Task: estimate the DFT (PBEsol) result for ordered Mg₀.₆Zn₀.₄O [#12] (remark: doubtful).
Answer: hole effective mass m_h* harmonically averaged over directions 0.965 mₑ

Task: estimate the DFT (PBEsol) result for LiCsO [#63].
Answer: hole effective mass m_h* harmonically averaged over directions 3.089 mₑ, G_VRH 4.68 GPa, VRH-averaged elastic modulus E 13.10 GPa, isotropic Poisson ratio (VRH) 0.400 and polycrystalline longitudinal sound velocity 2.870 km s⁻¹